First-principles data

| compound | system | functional | remark | result |
|---|---|---|---|---|
| InGaZnO4 quenched into the amorphous state at 3 K ps⁻¹ | O atom (bonded to 1 In, 1 Ga and 1 Zn; 3.34 Å from the defect) at interstitial H (charge +1; as a hydroxyl; nearest metals Ga at 2.4 Å, Zn at 2.5 Å, In at 2.9 Å, Zn at 3.0 Å and Ga at 3.3 Å) | HSE06 on r2SCAN geometries | such values missed their lab check; a learned potential made the glass | ¹⁷O QCC (C_Q) 3.52 MHz |
| amorphous gallium zinc oxide with an atomic Ga:Zn ratio of 5:1 | O atom (bonded to 2 Ga and 1 Zn at 1.81 to 2.02 Å), defect-free, melt-quenched sample 5 | DFT-r2SCAN | such values missed their lab check; a learned potential made the glass | ¹⁷O QCC (C_Q) 5.30 MHz; η (EFG) 0.83 |